Computed values

| compound | space group | system | experiment | theory | remark | result |
|---|---|---|---|---|---|---|
| A15 Mo3Ir | - | - | - | PET-OMat-S (machine-learned potential) | - | atomic volume 15.5 Å^3/atom |
| Pd3TeS2 | R32 | - | - | PET-OMAD-S (machine-learned potential) | doubtful: the cell and its end members may not have kept one structure | enthalpy of mixing ΔH_mix from the P63/mmc end members PdTe and PdS 49.74 meV atom⁻¹ |
| (001) Mn2Pd3Au6 surface | C2/m | 9.8 Å slab | - | LDA | - | DOS within ~0.2 eV of E_F 0.441 states/eV per atom; spin polarization near the Fermi level -20.43 %; maximum site-projected spin moment 3.963 μB |
| In3Sn | Pm-3m | - | - | HISS | doubtful | DOS within ~0.2 eV of E_F 0.347 states/eV per atom; average v_F 13.29 10⁵ m/s |
| Nb2MoAl9 | C2/m | - | - | AM05 | - | DOS within ~0.4 eV of E_F 0.277 states/eV per atom; spin polarization near the Fermi level 7.50 %; maximum site-projected spin moment 0.319 μB |
| perovskite yttrium orthoscandate | - | cobalt incorporated on the scandium sublattice (CoSc), 1/8 substitution | YScO3 (phase not stated): band gap 5.8 eV (film, co-sputtered on Ge) | N12 | doubtful | calculated maximum bandgap in the neighbourhood of the Fermi energy 1.560 eV |
| (010) RuBiAs surface | P2_1/c | 9.7 Å slab | - | rev-vdW-DF2 | - | DOS within ~0.2 eV of E_F 0.472 states/eV per atom |
| TiSnS4 | P222_1 | aluminum incorporated on the tin sublattice (AlSn), 1/4 substitution | - | DD-RSH-CAM | doubtful | calculated maximum bandgap in the neighbourhood of the Fermi energy 1.692 eV |
| tetragonal silver indium disulfide | - | rhodium incorporated on the silver sublattice (RhAg), 25% Rh-doped | - | r2SCAN | - | a-axis lattice constant 5.880 angstrom; length of lattice vector c 11.15 angstrom; mean dopant-site bond length (CN = 4) 2.427 angstrom; relative variation of the volume per atom -2.216 % |
| (10-10) Sc3Rh4Cu surface | R-3m | 5.1 Å slab | - | HSE12 | - | DOS within ~0.2 eV of E_F 0.272 states/eV per atom |
| Ag2SnSTe2 | Cmc21 | (100) surface, 6.6 Å film | - | HSE06 | - | conduction band minimum below the vacuum level 4.11 eV |
| W2Mo3S9Se | - | nitrogen incorporated on the sulfur sublattice (NS) (site 8 of 9) in a sheet, 5.56% N-doped | - | HSE06 | doubtful | work function 5.72 eV |
| AuAgCuIn | P3m1 | - | - | PBEsol | - | bulk modulus B_0 111 GPa |
| CoAlCl6 | - | rhodium incorporated on the cobalt sublattice (RhCo) in a sheet, 1/4 substitution | - | SCAN+rVV10 | - | conduction band minimum below the vacuum level 5.43 eV |
| (110) gamma-copper monoiodide surface | F-43m | 12.6 Å slab | CuI (F-43m): electron affinity 3 eV | HSE06 | - | conduction band minimum below the vacuum level 2.69 eV |
| TaNi3 | P6_3/mmc | molybdenum incorporated on the tantalum sublattice (MoTa), 1/6 substitution | - | HSE06 | - | DOS within ~0.4 eV of E_F 0.307 states/eV per atom |
| AuCu2Mg | F222 | - | - | PBEsol | - | atomic volume 14.2 Å^3/atom |
| CdZn7Te8 | Cm | aluminum incorporated on the zinc sublattice (AlZn) (site 6 of 7), 1/21 substitution | - | optPBE-vdW | doubtful: it includes the strain energy of another functional's geometry | substitution energy E_sub 0.85 eV |
| (100) MgIrP surface | Pnma | 6.4 Å slab | - | PBEsol | - | surface formation energy 1.34 J m-2 |
| AuAg4Sn | - | film with its surfaces parallel to the (010) planes, around 9 Å in thickness, indices relative to the ordered structure's axes | - | r2SCAN | - | calculated band gap 0.00 eV |
| Fr2MoOCl5 | I4mm | - | - | r2SCAN | - | hole effective mass (harmonic mean over directions) 3.290 m_e; maximum site-projected spin moment 0.481 μB |
| Ge5Si | P31m | Ga substituting for Si, 1 in 6 | - | r2SCAN+D3(BJ)-ATM | doubtful | substitution energy E_sub -0.05 eV |
| (110) Co2PdAl3 surface | P4/mmm | 7.9 Å slab | - | r2SCAN | - | surface formation energy 1.93 J m-2 |
| K2TeBr4I2 | C2/m | - | - | HISS | - | calculated band gap 2.76 eV |
| Fe15Pd | Pm-3m | neutral H interstitial, 32-atom cell | - | r2SCAN | - | DOS within ~0.4 eV of E_F 0.604 states/eV per atom; spin polarization near the Fermi level -57.35 %; total spin magnetic moment of the cell 80.74 μB; maximum site-projected spin moment 2.887 μB |
| AcOH | R-3m | (10-10) surface, 6.0 Å film | - | MACE-MPA-0 (machine-learned potential) | - | surface formation energy 0.93 J m-2 |
| Y2Zn3Ge | Fmmm | - | - | PBEsol | - | DOS within ~0.4 eV of E_F 0.517 states/eV per atom |
| Cd3HgSe4 | Pmn2_1 | arsenic incorporated on the selenium sublattice (AsSe) (site 1 of 3), 1/16 substitution | - | r2SCAN | - | substitution energy E_sub 2.03 eV |
| B2 CoFe | Pm-3m | scandium incorporated on the cobalt sublattice (ScCo), 6.25% Sc-doped | - | r2SCAN | - | a-axis lattice constant 2.857 angstrom; mean dopant-site bond length (CN = 8) 2.553 angstrom; relative variation of the volume per atom 1.949 % |
| (010) CdZn3S4 surface | Cm | 9.6 Å slab | - | LDA | doubtful: it includes the strain energy of another functional's geometry | surface formation energy 0.52 J m-2 |
| (010) Pb2SeTe surface | C2/m | 17.8 Å slab | - | PET-OMAD-S (machine-learned potential) | - | surface formation energy 0.35 J m-2 |
| Pb6Se5Te | Pmmm | neutral lead-site vacancy (VPb) (site 4 of 4), supercell size: 24 atoms, reference: pure elements | - | TPSS | - | energy of formation 2.33 eV |